DFT results

r²SCAN+rVV10 run on AuGaSe2 [I-42d] finished: volume = 24.2 Å³ per atom